First-principles data

[HSE06] Zn8TeSe4S3 (space group P3m1): theoretical least direct gap = 1.28 eV, theoretical band gap with spin-orbit coupling = 0.97 eV
[HSE06] Ba4CuNiTi2O12 (space group C2/m): theoretical least direct gap = 1.84 eV
[HSE06] ZnIn2SnN4 (space group Pmn2_1): theoretical least direct gap = 1.02 eV, theoretical band gap with spin-orbit coupling = 1.02 eV
[r²SCAN] Ti3Os5Ge2 (space group I4/m): theoretical least direct gap = 0.42 eV
[HSE06] CsBiO2 (space group C2/c): theoretical least direct gap = 3.44 eV, theoretical band gap with spin-orbit coupling = 3.35 eV, density = 6.13 g/cm³, energy above competing phases = -21 meV/atom
[HSE06] LiCaAlP2 (space group P2/m): theoretical least direct gap = 1.62 eV
[HSE06] BaHf2SnSe2S4 (space group Pmn2_1): theoretical least direct gap = 1.50 eV
[HSE06] Li2HgIn2S5 (space group Cm): theoretical least direct gap = 2.18 eV, theoretical band gap with spin-orbit coupling = 2.17 eV